DFT results

Crystal; Method; Remark; Result
SrHfO3/LaScO3 on SrHfO3(001); a dielectric-dependent hybrid with spin–orbit coupling; -; "hole barrier from SrHfO3 into LaScO3 -0.478 eV; computed bandgap of SrHfO3 6.437 eV; computed bandgap of LaScO3 6.132 eV"
InGaSb (In fraction 0.375)/InAsSb (Sb fraction 0.5) grown on In0.4375Al0.5625Sb(001); HSE06 with spin–orbit coupling; a layer has next to no gap; "electron barrier from In0.375Ga0.625Sb into InAs0.5Sb0.5 -0.336 eV; hole barrier from In0.375Ga0.625Sb into InAs0.5Sb0.5 0.242 eV; computed bandgap of In0.375Ga0.625Sb 0.143 eV; computed bandgap of InAs0.5Sb0.5 0.048 eV"
InGaAs2(001) covered by ScAl3; r2SCAN with HSE06 band edges; this method failed its lab check; "Schottky barrier Φn -0.17 eV; Schottky barrier Φp 0.69 eV"
InGaAs2(110) covered by LaSn3; r2SCAN with HSE06 band edges; this method failed its lab check; "Schottky barrier Φn -0.07 eV; Schottky barrier Φp 0.59 eV"